Crystal & Space group & Case & Functional & Result \\
\hline
K2InGaS4 & C2/c & - & r2SCAN meta-GGA & K_0 30 GPa \\
LiBe2AlS4 & P21/c & - & r2SCAN meta-GGA & K_0 70 GPa \\
NdCrGeO5 & Pbam & - & r2SCAN meta-GGA & E_form -2.69 eV/atom \\
NaNbO2 & P-6m2 & - & HSE06 hybrid DFT & theoretical band gap E_g 2.14 eV \\
ScTiN2 & R-3m & spin-orbit: if heavy & r2SCAN meta-GGA & electrical resistivity due to phonon scattering at room temperature in the direction of highest conductivity (r²SCAN plus any spin-orbit coupling correction) 14.61 μΩ-cm; maximum-to-minimum directional resistivity ratio from r2SCAN with any spin-orbit coupling correction 1.07; Ziman resistivity ρ_e-ph at T = 77 K (r²SCAN plus SOC correction, if any) 0.74 μΩ-cm; phonon-limited TCR at room temperature (r2SCAN, including any SOC correction) 0.489 % per K; τ_Drude(300 K) 9.7 fs; ħω_p (r²SCAN) 5.74 eV \\
Ta2MoTcNi2B4 & Pmm2 & - & r2SCAN meta-GGA & magnetic moment per atom 0.00 μB per atom \\
RuRh2Si4 & I41/a & - & r2SCAN meta-GGA & magnetic moment per atom 0.00 μB per atom \\
Ba5Pd4S & Immm & - & r2SCAN meta-GGA & magnetic moment per atom 0.00 μB per atom \\